A neutral Cu-site vacancy (V_Cu) in stannite-type Cu2HgSiTe4 (Cu-rich) was studied in r2SCAN+rVV10, where its unrelaxed defect formation energy equals 0.30 eV.

A neutral Ge-site vacancy (V_Ge) in Ge2Ti (P6222) (Ge-rich) was studied in r²SCAN, where its unrelaxed defect formation energy equals 2.02 eV and its Δμ_tot equals 0.0 μ_B.

A neutral Ge-site vacancy (V_Ge) in rhombohedral GeTe (Ge-rich) was studied in r2SCAN+rVV10, where its unrelaxed defect formation energy equals 0.40 eV and its Δμ_tot equals 0.0 μ_B.

Within r²SCAN, a neutral Cu-site vacancy (V_Cu) in Cu2HgIn2S5 (Cm) (Wyckoff position 2a at (0.19, 0, 0.19), Cu-rich limit) is found to have an unrelaxed defect formation energy of 0.80 eV and a Δμ_tot of 0.0 μ_B.

Within r²SCAN, a neutral Ca-site vacancy (V_Ca) in CaP (P-62m) (3g position, fractional coordinates 0.64, 0, 0.5, Ca-rich chemical potential) is found to have an unrelaxed defect formation energy of 4.41 eV and a Δμ_tot of 0.0 μ_B.

Within r²SCAN, a neutral Ta vacancy in Ta4AlC3 (P63/mmc) (site 4e at 0 0 0.16, Ta-rich) is found to have an unrelaxed defect formation energy of 3.19 eV and a Δμ_tot of 0.0 μ_B.

A neutral In-site vacancy (V_In) in ordered In0.5Al0.5P (I-42d) (In-rich) was studied in r²SCAN, where its unrelaxed defect formation energy equals 4.88 eV and its Δμ_tot equals 3 μ_B.

A neutral Al-site vacancy (V_Al) in ordered Ga0.25Al0.75P (P-43m) (Al-rich) was studied in r²SCAN, where its unrelaxed defect formation energy equals 5.46 eV and its Δμ_tot equals 3 μ_B.